1. Al2O3 with a crystalline MoNbN2 overlayer, with 2 interfacial O atoms per nm²: r2SCAN with HSE06 band edges (remark: a learned potential made the glass; doubtful) Schottky barrier to the valence band 3.812 eV
2. LaPb3(100) on an AgCl(100) substrate: r2SCAN+rVV10 shortest interatomic distance across the interface 2.79 Å, interface dipole Δ -0.87 eV
3. Pt(111) bonded to NaCl(110) (rock salt type): r2SCAN+rVV10 with HSE06 band edges Schottky barrier to the conduction band 3.36 eV
4. HfO2 with a crystalline Mo3Ir overlayer, with 4.5 interfacial O atoms per nm²: r²SCAN (remark: a learned potential made the glass) metal work function after separation from the dielectric 5.197 eV, work of separation W_sep without relaxation 2.530 J/m²